DFT results

Calculations on Tc on Al's site in alpha-Al2O3 (R-3c) (charge +1, spin 3/2, about C3 symmetry, nucleus: Al with 6 O at 1.82 to 2.05 Å, 2.72 Å from the atom with the most spin) with r2SCAN on HSE06 geometries (remark: the isotropic part lacks core polarization) yield an isotropic ²⁷Al hyperfine coupling a of 0.62 MHz and an axial ²⁷Al hyperfine coupling b (A∥ = a + 2b) of 0.73 MHz.
With HSE, we obtain for substitutional B on the Al site adjacent to substitutional O on the N site in aluminum nitride (charge 0, spin 1/2, about Cs symmetry, nucleus: Al with 4 N at 1.88 to 1.93 Å and 1 B at 2.46 Å, 2.46 Å from the atom with the most spin, mean of 2 alike) (remark: the isotropic part lacks core polarization) an isotropic ²⁷Al hyperfine coupling a of -11.1 MHz and an axial ²⁷Al hyperfine coupling b (A∥ = a + 2b) of 5.74 MHz.
With DD-r2SCAN, we obtain for substitutional La on the Zr site adjacent to a vacant O site in monoclinic zirconium dioxide (No. 14) (ground-state configuration in each charge state) (remark: not checked against measurements) a relaxation volume (charge -1, Fermi level at the valence band top) of 10.0 Å³, a relaxation volume (charge -1, Fermi level at the conduction band bottom) of 9.7 Å³, a slope of the formation energy with tensile biaxial strain in the (001) plane (charge -1, Fermi level at the valence band top) of -190 meV/% and a slope of the formation energy with tensile strain under uniaxial stress along [100] (charge -1, Fermi level at the valence band top) of -82 meV/%.
With r²SCAN, we obtain for a Ga atom (bonded to 4 O; 3.43 Å from the defect) at interstitial H (charge +1; as a hydroxyl; nearest metals Ga at 2.3 Å, Zn at 2.4 Å, Zn at 2.8 Å, Ga at 3.0 Å and Ga at 3.3 Å) in amorphous Ga-Zn oxide (Ga:Zn = 5:1) (remark: not checked against measurements; a learned potential made the glass; without the cell's charged background, about 0.2 eV higher per unit of positive charge; with the core hole its sign may differ) an initial-state Ga 1s binding-energy shift (relative to its element's mean in the defect-free film) of 0.14 eV and an initial-state Ga 1s binding-energy shift (relative to the same atom without the defect) of 0.07 eV.
Calculations on the etch step ClF3(g) → ClF (on 1 N) + 2 F (each on 1 Ga) (ClF3 breaking its Cl-F bond) on bare GaN(10-10) slab (supercell cross-section 0.99 nm²) with r2SCAN+rVV10 yield a highest occupied level of the slab (before the step, relative to vacuum) of -5.88 eV and a lowest unoccupied level of the slab (before the step, relative to vacuum) of -3.96 eV.
Calculations on an F atom (bonded to Ta; F-Ta 1.87 Å; one of 4 alike) of intact adsorbed TaF5 on Si(100)-(2×1):H with H–Si–Si–H dimers (coverage 0.85 × 10¹⁴ cm⁻²) with r2SCAN ΔSCF on r2SCAN+rVV10 geometries (remark: not checked against measurements) yield an initial-state part of the F 1s shift (relative to F bonded to Ta in gaseous TaF5, a mean over 5 such atoms) of -0.85 eV.
Calculations on atomic H coadsorbed with acetylacetonate on Ru(10-15) (acac preadsorbed at 2.4 per nm²) (1.69 nm² cell, acac: acetylacetonate) with optB88-vdW//rev-vdW-DF2 (remark: the same calculation in rev-vdW-DF2 missed its lab check on clean surfaces; the clean surface's cell may differ in width) yield a change in adsorption energy from the clean surface (positive if weaker) of 0.12 eV.
With HSE, we obtain for a Mo interstitial defect in 4H-silicon carbide (No. 186) (4H polytype, charge +1, spin 1/2, about C3v symmetry, nucleus: C with 4 Si at 1.88 to 1.99 Å and 1 Mo at 2.31 Å, 2.31 Å from the atom with the most spin, mean of 3 alike) an isotropic ¹³C hyperfine coupling a of -5.36 MHz, an axial ¹³C hyperfine coupling b (A∥ = a + 2b) of 0.37 MHz, a net spin on the atom (in its Voronoi cell) of 0.006 electrons, a net s spin on the atom (in its PAW sphere) of -0.001 electrons and a net p spin on the atom (in its PAW sphere) of -0.004 electrons.
With optB86b-vdW on r2SCAN geometries, we obtain for substitutional Ni on the C site in molybdenum monocarbide (No. 187) (rich limits from the elemental reference phases or the onset of spontaneous vacancy formation, neglecting secondary compound phases) (remark: not checked against measurements) a solution energy (Mo-rich, Ni from bulk Ni) of 4.17 eV and a solution energy (C-rich, Ni from bulk Ni) of 4.62 eV.
With r2SCAN+rVV10, we obtain for H2 on unpassivated, bare Al(111) (molecular adsorption, coverage 0.91 nm⁻²) a work function change on adsorption of -0.01 eV.
Calculations on an H atom (of a hydroxyl; nearest O at 0.981 and 1.80 Å; its O has In at 2.09 Å (which has 5 O), In at 2.12 Å (6 O)) at an O vacancy holding two H (charge +2; as one H on metal and a hydroxyl; the missing O was bonded to 2 In and 2 Ga; nearest metals Ga at 1.9 Å, In at 2.2 Å, In at 2.3 Å, Ga at 3.3 Å and Ga at 3.5 Å) in a-InGaO (In:Ga = 2:1) with r²SCAN (remark: such values missed their lab check, which had only other elements; a learned potential made the glass) yield a quadrupole coupling C_Q of ²H of 0.242 MHz and a field-gradient asymmetry η of 0.07.
Calculations on the transition state of the gas-phase ligand exchange Cu(P(CH3)3)(acac) + SiH2Cl2 → Cu(P(CH3)3)Cl + SiH2ClOC(CH3)(CHC(CH3)(O)) (singlet path; acac: acetylacetonate) with ωB97X-D3(BJ) yield a magnitude of the imaginary frequency of 70 cm-1 and a total Hirshfeld charge on the first reactant's atoms of 0.36 e.
With r2SCAN+rVV10, we obtain for a shorted capacitor of wurtzite Al0.67Sc0.33N (0001) between Mo(110) electrodes (8 cation planes thick, ordered alloy with zigzag chains of the rarer cation, bcc Mo strained to fit the film, single domain, with Si in place of all the outermost cations at its top interface, polarized away from the top interface, at the interface that the polarization points toward) (remark: not checked against measurements; an interface reacted) an areal density of contacts from the film's Sc to the electrode's Mo of 18.1 per nm², a shortest length of contacts from the film's Sc to the electrode's Mo of 2.78 Å and a mean length of contacts from the film's Sc to the electrode's Mo of 3.50 Å.
With r²SCAN, we obtain for a Zn atom (bonded to 4 O; 2.43 Å from the defect) at interstitial H (charge +1; as a hydroxyl; nearest metals Zn at 2.4 Å, In at 2.5 Å, Zn at 2.5 Å, In at 2.6 Å and Zn at 2.7 Å) in amorphous In-Ga-Zn oxide (In:Ga:Zn = 1:1:4) (remark: not checked against measurements; a learned potential made the glass; includes a lasting rearrangement of the glass; without the cell's charged background, about 0.2 eV higher per unit of positive charge; with the core hole its sign may differ) an initial-state Zn 1s binding-energy shift (relative to its element's mean in the defect-free film) of -0.17 eV and an initial-state Zn 1s binding-energy shift (relative to the same atom without the defect) of -0.04 eV.
Calculations on an O atom (bonded to 4 In; 3.79 Å from the defect) at interstitial H (charge -1; as a hydroxyl; nearest metals In at 2.6 Å, In at 2.6 Å, In at 2.7 Å, Ga at 3.1 Å and In at 3.1 Å) in amorphous indium gallium zinc oxide with an atomic ratio of In:Ga:Zn = 4:1:1 with HSE06 on r2SCAN geometries (remark: such values missed their lab check; a learned potential made the glass; metals trap two of the electrons, and in HSE06 such forms are almost never as stable as charge +1; includes a lasting rearrangement of the glass) yield a quadrupole coupling C_Q of ¹⁷O of 1.25 MHz.
With r2SCAN + transition-state theory, we obtain for interstitial H in amorphous In-Si oxide (In:Si = 14:1) (152-atom sample no. 1) (remark: a learned potential made the glass; the activation energy is too high, to judge by measurements on In-Ga-Zn oxides) an activation energy of the defect's diffusivity (charge +1, 100 to 400 °C) of 1.29 eV and a log10 of the diffusivity's Arrhenius prefactor in cm²/s (charge +1, 100 to 400 °C) of -1.4.